Calculated properties

* single interstitial Al atom in a-GeS2, charge q = +1, E_F − E_VBM = E_g/2, mean of the per-cell minimum-energy sites: r2SCAN+rVV10 on r2SCAN geometries (remark: not checked against measurements; a learned potential made the glass; the guest binds to a flaw of the glass in some cells) heat of solution relative to bulk Al -2.40 eV, E_sol vs. isolated Al atom -6.13 eV
* MgAl2O4 with an amorphous structure, one triplet O2 molecule, lowest-energy interstitial site of one cell, centre 1.63 Å from the nearest pristine host atom, shortest contact with the host O···Mg 2.37 Å: r2SCAN on r2SCAN+rVV10 geometries (remark: not checked against measurements; a learned potential made the glass; bonds of the glass change; the search can miss sites where the gas takes an electron or reacts) dissolution energy (referenced to the free gas, negative if favorable) 0.95 eV
* HF + Zr(OH)3(OZrF2(OH)) → ZrF3(OH) + Zr(OH)4 (in water), undissociated solutes at 1 mol L⁻¹ in pure water, no explicit solvent molecules: PBE0-D3(BJ)/SMD//B3LYP-D4 (remark: checked against only a few measurements; the continuum hydrates HF too weakly) change in Gibbs energy on reaction at 25 °C -38.9 kJ/mol
* 4H-silicon carbide (space group P63mc, no. 186), defect pair of a germanium dopant on a silicon site and a silicon-on-carbon antisite (Ge_Si–Si_C), hk configuration, Si(h) and C(k) sites, total magnetic moment 1 μ_B for q = +1 and 0 μ_B for q = 0: DD-r2SCAN (remark: the same atoms are lower as another defect; such barriers missed their lab check, and real ones can be far lower) Marcus barrier height for hole trapping at the defect with charge 0 0.01 eV
* Al(CH3)2Cl* → Al(CH3)2* + Cl* on Al-terminated θ-CuAl2(001) with 6.8 I/nm² preadsorbed, surface cell area 1.46 nm²: harmonic transition-state theory on r2SCAN+rVV10//rev-vdW-DF2 (remark: the same calculation in rev-vdW-DF2 missed its lab check on clean surfaces' barriers; the saddle has no imaginary mode on a rigid slab; the surface itself rearranges; any barrier to entering the layer is left out; may be too fast, as any rise to the separated fragments isn't counted) log10 of the probability of reaction per impinging gas molecule at 300 °C, provided the layer does not block it -7.4
* perovskite cell of 8 KTaO3 units with 2 of its potassium atoms replaced by sodium, 1 SQS cell, stress = 0: DFT-LDA (remark: not checked against measurements) relative energy ΔE referenced to 0.75 perovskite KTaO3 and 0.25 perovskite NaTaO3 40.5 meV per formula unit
* germanium (space group Fd-3m) substitutionally doped with vanadium to 3.4×10²⁰ atoms/cm³ (0.781 atomic percent), host at its undoped r2SCAN lattice constants, with an ordered array of neutral impurities: r2SCAN meta-GGA average relative change in lattice parameter for an unconstrained cell 0.047 %, dopant-induced linear strain normalized to dopant density 1.37 Å³
* a-GaZnO (Ga:Zn = 1:1), Zn atom (bonded to 4 O; 3.24 Å from the defect) at interstitial H (charge -1; as a hydroxyl; nearest metals Zn at 2.4 Å, Zn at 2.4 Å, Zn at 2.5 Å, Zn at 2.6 Å and Ga at 2.7 Å): LAK on r2SCAN geometries (remark: such values missed their lab check; a learned potential made the glass; metals trap two of the electrons; includes a lasting rearrangement of the glass) QCC C_Q for Zn-67 -15.4 MHz